Q: What does RPBE ΔSCF on r2SCAN+rVV10 geometries give for a surface Mo atom (bonded to 10 Mo, and to F of the adsorbate; 0.1 Å above the adsorbate-free surface's top heavy atom; one of 3 alike) beside intact adsorbed HfF4 on clean (110) surface of molybdenum (coverage 0.89 per nm²) (remark: its lab check passed, but had no case like this)?
A: The Mo 3d5/2 core-level binding energy (CLBE, Fermi-level reference, aligned to one measured peak) is 227.95 eV and the ΔBE(Mo 3d5/2) vs. the substrate peak is 0.05 eV.